Compound	Space group	Case	Functional	Result
GaNiTa	F-43m, no. 216	(001) plane strained biaxially by +2%	TPSS	total energy per atom referenced to zero strain 11.43 meV per atom; mean in-plane normal stress in the tension-positive convention 6.008 GPa
Ba2NF	R-3m	+2.4% biaxial strain in the (0001) plane, other dimensions held	BLYP	total energy per atom referenced to zero strain 10.54 meV per atom; mean in-plane normal stress in the tension-positive convention 2.770 GPa
Zn3Hg2MgTe6	P3m1, no. 156	uniaxial strain ∥ [0001]: -3.6%	vdW-DF3-opt1	total energy per atom referenced to zero strain 8.977 meV per atom; applied uniaxial stress (σ > 0 for tension) -2.402 GPa
alpha-Sn	Fd-3m, no. 227	uniaxial strain ∥ [001]: +1.6%	GFN1-xTB (tight binding)	total energy per atom referenced to zero strain 0.991 meV per atom; applied uniaxial stress (σ > 0 for tension) 0.570 GPa
Zn5MgS2Se4	Cm, no. 8	uniaxial strain ∥ [001]: -0.5%	MACE-MPA-0 (machine-learned potential)	total energy per atom referenced to zero strain 0.164 meV per atom; applied uniaxial stress (σ > 0 for tension) -0.457 GPa
B2NP	P-4m2	+2% uniaxial strain along [001]	r2SCAN meta-GGA	total energy per atom referenced to zero strain 5.020 meV per atom; applied uniaxial stress (σ > 0 for tension) 9.556 GPa
Al3GaAs2Sb2	P3m1, no. 156	shear strain of +1.12% between the [0001] and [11-20] directions	r²SCAN+rVV10+SOC	total energy per atom referenced to zero strain 0.292 meV per atom; stress in shear 0.323 GPa
PdCoGe4	R-3m, no. 166	(0001) plane strained biaxially by -3%	PET-OMat-S (machine-learned potential)	total energy per atom referenced to zero strain 15.47 meV per atom; mean in-plane normal stress in the tension-positive convention -4.964 GPa